DFT results

LuTaO4 (I41/amd, No. 141) | DFT-PBEsol | electron effective mass m* 0.52 m_0
C8H18N2Te4 (C2/m, No. 12), at 1 GPa | DFT (LDA) | electron effective mass m* 1.43 m_0
Al4CO4 (Cmc21, No. 36), sheared by +4.5% between the [010] and [100] axes | LAK | electron effective mass m* 0.40 m_0
Pb4SSe2Te (I-42m, No. 121) | DFT-PBEsol (remark: doubtful) | electron effective mass m* 0.46 m_0
GaAl3P3As (Pm, No. 6) | DFT-PBEsol | electron effective mass m* 0.34 m_0
MgCd3Hf4N8 (C2, No. 5), at the lattice parameters of MgZn3Hf4N8 | DFT-PBEsol | electron effective mass m* 0.47 m_0
Rb2GeBr2I2 (I4/mmm) | hybrid DFT (HSE06) | electron effective mass m* 0.21 m_0
C6H11NO2 (Pna21, No. 33), at 2 GPa | rVV10 | electron effective mass m* 1.96 m_0
Li2CaMgCl6 (R3, No. 146) | DFT-PBEsol | electron effective mass m* 0.42 m_0
La2SiO5 (C2/c), -3% biaxial strain in the (001) plane | hybrid DFT (HSE06) | electron effective mass m* 0.70 m_0
Kr (P63/mmc) | DFT (LDA) | electron effective mass m* 0.39 m_0 [observed: Kr (solid, Fm-3m): electron mass 0.5 m_e (from Wannier series of methyl iodide impurity, impurity absorption spectra)]
Pb4GaTaO8 (Cmmm, No. 65) | MS0 | electron effective mass m* 0.35 m_0
cubic pyrochlore Ca2Ta2O7, uniaxially strained by +1% along [110] | DFT (r2SCAN) | electron effective mass m* 0.71 m_0
MgHfO3 (R-3, No. 148) | DFT (r2SCAN) | electron effective mass m* 2.06 m_0
LiBSe2 (I-42d, No. 122), uniaxially strained by -0.5% along [001] | rSCAN | electron effective mass m* 0.41 m_0
C14H14N4O4 (P-1, No. 2), +4.5% biaxial strain parallel to (100) | rVV10 (remark: doubtful) | electron effective mass m* 6.97 m_0
BiBr2I (C2/m, No. 12) | vdW-DF | electron effective mass m* 0.75 m_0
Cd5S2SeTe2 (Cm, No. 8) | DFT (r2SCAN) | electron effective mass m* 0.11 m_0
FeN3O3Br (P63mc, No. 186), at 3 GPa | r2SCAN+rVV10 (remark: doubtful) | electron effective mass m* 4.55 m_0
C6H6N2O4Se (Cc, No. 9) | AK13 (remark: doubtful) | electron effective mass m* 7.91 m_0
ordered Cd0.75Zn0.25Te (R3m, No. 160) | DFT (r2SCAN) | electron effective mass m* 0.10 m_0
Al2Si2O7 (Fd-3m, No. 227) | optB88-vdW | electron effective mass m* 0.38 m_0
GaAl4P2As3 (R3m), +1.8% shear strain between [11-20] and [0001] | AK13 (remark: doubtful) | electron effective mass m* 0.47 m_0
tetragonal CaTiO3, uniaxially strained by +0.75% along [110] | hybrid DFT (HSE06) (remark: doubtful) | electron effective mass m* 0.77 m_0
BaSrZr2O6 (Amm2, No. 38), +2% biaxial strain parallel to (100) | mBJ (remark: doubtful: the result may have an error that comes from the set-up or the analysis) | electron effective mass m* 0.67 m_0
anticotunnite Li2O, -1.5% biaxial strain parallel to (100) | DFT (r2SCAN) | electron effective mass m* 0.84 m_0
ScY6GaN8 (P3m1, No. 156) | hybrid DFT (HSE06) (remark: doubtful) | electron effective mass m* 0.51 m_0
Ti3Pt2NiSi3 (P3m1), +2% uniaxial strain along [11-20], other dimensions held | DFT-PBEsol (remark: doubtful) | electron effective mass m* 1.98 m_0
SiO2 (P212121, No. 19), biaxially strained by +2% in the (010) plane, cell otherwise fixed | DFT (r2SCAN) | electron effective mass m* 0.55 m_0 [observed: SiO2 (amorphous): electron mass 0.5 m_e (film, tunnelling effective mass, thermally grown thin oxide, Fowler-Nordheim tunnelling)]
Cd3Zn3S2Se4 (P3m1, No. 156) | TASK | electron effective mass m* 0.19 m_0
delafossite InAgO2 (R-3m), +3.38% shear strain between [1-100] and [11-20] | DFT (r2SCAN) | electron effective mass m* 0.32 m_0
Y2CuAgO4 (P-6m2, No. 187) | DFT (r2SCAN) | electron effective mass m* 0.84 m_0